Within r2SCAN meta-GGA, t-Hf0.5Zr0.5O2:Bi (P42/nmc) with 12.5% Bi on the cation sublattice and 3.12% charge-compensating V_O on the O sublattice (fully relaxed, single Hf14Zr14Bi4O62 SQS) (remark: not checked against measurements; the tetragonal cell is distorted, and is tetragonal only on average) is found to have a minimum pseudocubic lattice parameter of 5.128 Å, an intermediate edge length of the pseudocubic cell of 5.141 Å and a maximum pseudocubic lattice parameter of 5.245 Å.
t-HfO2:Eu (P42/nmc) with 6.25% Eu on the cation sublattice and 1.56% charge-compensating V_O on the O sublattice (fully relaxed, single Hf30Eu2O63 SQS) was studied in r2SCAN meta-GGA (remark: not checked against measurements; the tetragonal cell is distorted, and is tetragonal only on average), where its minimum pseudocubic lattice parameter equals 5.100 Å, its intermediate edge length of the pseudocubic cell equals 5.112 Å and its maximum pseudocubic lattice parameter equals 5.186 Å.
monoclinic (P21/c) ZrO2 with Ce on 6.25% of the cation sites (clamped to the polar phase's (001) plane at +3% biaxial strain, in its own lowest orientation, one quasi-random Zr30Ce2O64 cell) was studied in r²SCAN+rVV10 (remark: not checked against measurements), where its minimum pseudocubic lattice parameter equals 5.138 Å, its intermediate edge length of the pseudocubic cell equals 5.240 Å and its maximum pseudocubic lattice parameter equals 5.447 Å.
Within DFT-LDA, germanium-doped Hf0.5Zr0.5O2, antipolar orthorhombic phase (Pbca), dopant concentration 6.25% of cation sites (film constrained in plane to the (111) net of the polar phase, biaxially strained by +3%, own lowest-energy orientation, alloy modeled by one Hf15Zr15Ge2O64 SQS) (remark: not checked against measurements) is found to have a minimum pseudocubic lattice parameter of 5.029 Å, an intermediate edge length of the pseudocubic cell of 5.058 Å and a maximum pseudocubic lattice parameter of 5.242 Å.
Within DFT-LDA, the P21/c monoclinic phase of HfO2 with In dopants on 3.12% of cation sites and Nb co-dopants on 3.12% (fully relaxed, single Hf30InNbO64 SQS) (remark: not checked against measurements) is found to have a minimum pseudocubic lattice parameter of 5.047 Å, an intermediate edge length of the pseudocubic cell of 5.141 Å and a maximum pseudocubic lattice parameter of 5.213 Å.
barium-doped HfO2, antipolar orthorhombic phase (Pbca), 3.12% of cation sites doped, 1.56% of oxygen sites vacant as compensation (film constrained in plane to the (001) net of the polar phase, biaxially strained by +2%, own lowest-energy orientation, alloy modeled by one Hf31BaO63 SQS) was studied in r²SCAN+rVV10 (remark: not checked against measurements), where its minimum pseudocubic lattice parameter equals 4.933 Å, its intermediate edge length of the pseudocubic cell equals 5.119 Å and its maximum pseudocubic lattice parameter equals 5.358 Å.
Within r2SCAN meta-GGA, Gd-substituted m-phase HfO2 (P21/c) with a Gd cation fraction of 6.25% and a compensating O-vacancy fraction of 1.56% (film constrained in plane to the (111) net of the polar phase, biaxially strained by +1%, own lowest-energy orientation, alloy modeled by one Hf30Gd2O63 SQS) (remark: not checked against measurements; the monoclinic phase is strongly distorted) is found to have a minimum pseudocubic lattice parameter of 5.098 Å, an intermediate edge length of the pseudocubic cell of 5.211 Å and a maximum pseudocubic lattice parameter of 5.447 Å.
Within r2SCAN meta-GGA, Mg-substituted m-phase ZrO2 (P21/c) with a Mg cation fraction of 6.25% and a compensating O-vacancy fraction of 3.12% (film constrained in plane to the (111) net of the polar phase, biaxially strained by +2%, own lowest-energy orientation, alloy modeled by one Zr30Mg2O62 SQS) (remark: not checked against measurements) is found to have a minimum pseudocubic lattice parameter of 4.998 Å, an intermediate edge length of the pseudocubic cell of 5.172 Å and a maximum pseudocubic lattice parameter of 5.319 Å.
Hf0.5Zr0.5O2 (monoclinic, P21/c) (film constrained in plane to the (011) net of the polar phase, biaxially strained by -2%, own lowest-energy orientation, alloy modeled by one Hf16Zr16O64 SQS) was studied in r2SCAN meta-GGA (remark: not checked against measurements), where its minimum pseudocubic lattice parameter equals 5.145 Å, its intermediate edge length of the pseudocubic cell equals 5.161 Å and its maximum pseudocubic lattice parameter equals 5.401 Å.
Within DFT-LDA, titanium-doped ZrO2, antipolar orthorhombic phase (Pbca), dopant concentration 6.25% of cation sites (film constrained in plane to the (001) net of the polar phase, biaxially strained by -2%, own lowest-energy orientation, alloy modeled by one Zr30Ti2O64 SQS) (remark: not checked against measurements) is found to have a minimum pseudocubic lattice parameter of 4.895 Å, an intermediate edge length of the pseudocubic cell of 5.097 Å and a maximum pseudocubic lattice parameter of 5.196 Å.
Within r²SCAN+rVV10, Ba-substituted m-phase ZrO2 (P21/c) with a Ba cation fraction of 3.12% and a compensating O-vacancy fraction of 1.56% (film constrained in plane to the (001) net of the polar phase, biaxially strained by -2%, own lowest-energy orientation, alloy modeled by one Zr31BaO63 SQS) (remark: not checked against measurements) is found to have a minimum pseudocubic lattice parameter of 4.961 Å, an intermediate edge length of the pseudocubic cell of 5.186 Å and a maximum pseudocubic lattice parameter of 5.365 Å.
Within r²SCAN+rVV10, N-substituted t-phase HfO2 (space group P42/nmc), 3.12% of anion sites N, 1.56% of O sites vacant for charge compensation (Hf32O61N2 supercell, zero stress) (remark: not checked against measurements; the tetragonal cell is distorted, and is tetragonal only on average; the atoms moved further after the cell was relaxed, which leaves some stress) is found to have a minimum pseudocubic lattice parameter of 5.051 Å, an intermediate edge length of the pseudocubic cell of 5.055 Å and a maximum pseudocubic lattice parameter of 5.153 Å.
a Pbcn-phase HfO2 supercell with 3.12 Al and 3.12 Sc substituents per 100 cation sites and 1.56 charge-compensating vacancies per 100 O sites (fully relaxed, single Hf30AlScO63 SQS) was studied in DFT (PBEsol) (remark: not checked against measurements), where its minimum pseudocubic lattice parameter equals 4.904 Å, its intermediate edge length of the pseudocubic cell equals 5.187 Å and its maximum pseudocubic lattice parameter equals 5.686 Å.
Within HSE06 hybrid DFT, t-HfO2 (space group P42/nmc) co-doped with 6.25% Y and 3.12% Ti on cation sites plus 1.56% compensating V_O per O site (fully relaxed, single Hf29Y2TiO63 SQS) (remark: not checked against measurements; the tetragonal cell is distorted, and is tetragonal only on average) is found to have a minimum pseudocubic lattice parameter of 5.082 Å, an intermediate edge length of the pseudocubic cell of 5.086 Å and a maximum pseudocubic lattice parameter of 5.170 Å.
polar orthorhombic (Pca21) Hf0.5Zr0.5O2 with La on 6.25% of the cation sites and compensating vacancies on 1.56% of the O sites (clamped to the polar phase's (111) plane at +2% biaxial strain, in its own lowest orientation, one quasi-random Hf15Zr15La2O63 cell) was studied in DFT (PBEsol) (remark: not checked against measurements), where its minimum pseudocubic lattice parameter equals 5.104 Å, its intermediate edge length of the pseudocubic cell equals 5.133 Å and its maximum pseudocubic lattice parameter equals 5.312 Å.
vacancy-compensated Sc-doped Pca2₁ ZrO2, Sc on 6.25% of cation sites and vacancies on 1.56% of O sites (film constrained in plane to the (111) net of the polar phase, biaxially strained by -2%, own lowest-energy orientation, alloy modeled by one Zr30Sc2O63 SQS) was studied in r2SCAN meta-GGA (remark: not checked against measurements), where its minimum pseudocubic lattice parameter equals 5.042 Å, its intermediate edge length of the pseudocubic cell equals 5.076 Å and its maximum pseudocubic lattice parameter equals 5.227 Å.
polar orthorhombic (Pca21) HfO2 with Sr on 3.12% of the cation sites and compensating vacancies on 1.56% of the O sites (clamped to the polar phase's (001) plane at 0% biaxial strain, in its own lowest orientation, one quasi-random Hf31SrO63 cell) was studied in DFT (PBEsol) (remark: not checked against measurements), where its minimum pseudocubic lattice parameter equals 5.023 Å, its intermediate edge length of the pseudocubic cell equals 5.065 Å and its maximum pseudocubic lattice parameter equals 5.240 Å.
Sm-substituted m-phase Hf0.5Zr0.5O2 (P21/c) with a Sm cation fraction of 18.8% and a compensating O-vacancy fraction of 4.69% (fully relaxed, single Hf13Zr13Sm6O61 SQS) was studied in DFT-LDA (remark: not checked against measurements), where its minimum pseudocubic lattice parameter equals 5.165 Å, its intermediate edge length of the pseudocubic cell equals 5.188 Å and its maximum pseudocubic lattice parameter equals 5.290 Å.
Within r²SCAN+rVV10, P21/c ZrO2 with 6.25% Sr on the cation sublattice, 3.12% compensating vacancies on the O sublattice and sequential dopant filling of adjacent (010) cation planes (indexed in the polar cell) (Zr30Sr2O62 supercell, zero stress) (remark: not checked against measurements) is found to have a minimum pseudocubic lattice parameter of 5.129 Å, an intermediate edge length of the pseudocubic cell of 5.261 Å and a maximum pseudocubic lattice parameter of 5.306 Å.
tetragonal (P42/nmc) Hf0.5Zr0.5O2 with Ce on 6.25% of the cation sites (stress-free, one quasi-random Hf15Zr15Ce2O64 cell) was studied in DFT (PBEsol), where its minimum pseudocubic lattice parameter equals 5.077 Å, its intermediate edge length of the pseudocubic cell equals 5.082 Å and its maximum pseudocubic lattice parameter equals 5.186 Å.
Within r2SCAN meta-GGA, titanium-doped HfO2, orthorhombic, space group Pbcn (No. 60), 6.25% cation-site doping (film constrained in plane to the (001) net of the polar phase, biaxially strained by -1%, own lowest-energy orientation, alloy modeled by one Hf30Ti2O64 SQS) (remark: not checked against measurements) is found to have a minimum pseudocubic lattice parameter of 4.961 Å, an intermediate edge length of the pseudocubic cell of 5.190 Å and a maximum pseudocubic lattice parameter of 5.670 Å.
HfO2 in the tetragonal P42/nmc phase with 12.5% cerium substitution on the cation sublattice (fully relaxed, single Hf28Ce4O64 SQS) was studied in r2SCAN meta-GGA (remark: the tetragonal cell is distorted, and is tetragonal only on average), where its minimum pseudocubic lattice parameter equals 5.142 Å, its intermediate edge length of the pseudocubic cell equals 5.148 Å and its maximum pseudocubic lattice parameter equals 5.177 Å.
Y-substituted m-phase HfO2 (P21/c) with an Y cation fraction of 6.25% and a compensating O-vacancy fraction of 1.56% (film constrained in plane to the (001) net of the polar phase, biaxially strained by +1%, own lowest-energy orientation, alloy modeled by one Hf30Y2O63 SQS) was studied in DFT (PBEsol) (remark: not checked against measurements), where its minimum pseudocubic lattice parameter equals 5.083 Å, its intermediate edge length of the pseudocubic cell equals 5.239 Å and its maximum pseudocubic lattice parameter equals 5.293 Å.
antipolar orthorhombic (Pbca) ZrO2 co-doped with 3.12 cat.% Sc and 3.12 cat.% Ta (fully relaxed, single Zr30ScTaO64 SQS) was studied in DFT (PBEsol) (remark: not checked against measurements), where its minimum pseudocubic lattice parameter equals 5.014 Å, its intermediate edge length of the pseudocubic cell equals 5.065 Å and its maximum pseudocubic lattice parameter equals 5.241 Å.